{"formula": "Fe6GeSb4Ta5", "sg": "#1", "xc": "r2SCAN+DMFT at 600 K with a fixed double counting", "relative change in ρ at one-tenth of the assumed scattering rate [%]": 0.00, "κe(600 K) from paramagnetic DMFT [W/m·K]": 0.1}
{"formula": "Li3Mn3Sn2", "sg": "P-3m1", "xc": "r2SCAN+DMFT at 600 K with a fixed double counting", "relative change in ρ at one-tenth of the assumed scattering rate [%]": 1, "thermoelectric power factor S²σ of the paramagnetic phase at 600 K from DMFT [μW/(cm K²)]": 0.5, "κe(600 K) from paramagnetic DMFT [W/m·K]": 5.9}
{"formula": "Mn2FeGa intermetallic", "sg": "#44", "xc": "r2SCAN+DMFT at 600 K with a fixed double counting", "relative change in ρ at one-tenth of the assumed scattering rate [%]": 1, "thermoelectric power factor S²σ of the paramagnetic phase at 600 K from DMFT [μW/(cm K²)]": 0.0, "κe(600 K) from paramagnetic DMFT [W/m·K]": 9.2}
{"formula": "rutile niobium dioxide", "case": "double counting: following, bands: r2scan, kelvin: 600", "xc": "r2SCAN+DMFT at 600 K", "relative change in ρ at one-tenth of the assumed scattering rate [%]": 83}
{"formula": "Mn2Co4InSn intermetallic", "sg": "#166", "case": "double counting: fixed, bands: r2scan, kelvin: 600", "xc": "r2SCAN+DMFT at 600 K with a fixed double counting", "relative change in ρ at one-tenth of the assumed scattering rate [%]": 18, "thermoelectric power factor S²σ of the paramagnetic phase at 600 K from DMFT [μW/(cm K²)]": 0.4, "κe(600 K) from paramagnetic DMFT [W/m·K]": 9.1}
{"formula": "FeCoB2 (iron cobalt boride)", "sg": "#31", "case": "double counting: fixed, bands: r2scan, kelvin: 600", "xc": "r2SCAN+DMFT at 600 K with a fixed double counting", "relative change in ρ at one-tenth of the assumed scattering rate [%]": 35, "κe(600 K) from paramagnetic DMFT [W/m·K]": 9.1}
{"formula": "HfTa7Fe10Sb8", "sg": "R3m", "case": "double counting: fixed, bands: r2scan, kelvin: 600", "xc": "r2SCAN+DMFT at 600 K with a fixed double counting", "relative change in ρ at one-tenth of the assumed scattering rate [%]": 15, "κe(600 K) from paramagnetic DMFT [W/m·K]": 0.3}
{"formula": "Ni8Pd intermetallic", "sg": "#139", "case": "double counting: fixed, bands: r2scan, kelvin: 600", "xc": "r2SCAN+DMFT at 600 K with a fixed double counting", "relative change in ρ at one-tenth of the assumed scattering rate [%]": 55}
{"formula": "Mg2MnTi3O8 (magnesium manganese titanium oxide)", "sg": "#160", "case": "u: 3.0, double counting: following, bands: pbesol, kelvin: 600", "xc": "PBEsol+DMFT at 600 K with U = 3 eV", "relative change in ρ at one-tenth of the assumed scattering rate [%]": 58}
{"formula": "MnRu4Ga2Ge6", "sg": "I4122", "case": "double counting: fixed, bands: r2scan, kelvin: 600", "xc": "r2SCAN+DMFT at 600 K with a fixed double counting", "relative change in ρ at one-tenth of the assumed scattering rate [%]": 19, "κe(600 K) from paramagnetic DMFT [W/m·K]": 1.6}
{"formula": "HfMn6GaSn5 intermetallic", "sg": "#187", "xc": "r2SCAN+DMFT at 600 K with a fixed double counting", "relative change in ρ at one-tenth of the assumed scattering rate [%]": 1, "thermoelectric power factor S²σ of the paramagnetic phase at 600 K from DMFT [μW/(cm K²)]": 0.0, "κe(600 K) from paramagnetic DMFT [W/m·K]": 6.7}
{"formula": "Mn4FeGe3N8", "sg": "P-4", "case": "double counting: fixed, bands: r2scan, kelvin: 600", "xc": "r2SCAN+DMFT at 600 K with a fixed double counting", "relative change in ρ at one-tenth of the assumed scattering rate [%]": 1, "thermoelectric power factor S²σ of the paramagnetic phase at 600 K from DMFT [μW/(cm K²)]": 0.1, "κe(600 K) from paramagnetic DMFT [W/m·K]": 2.0}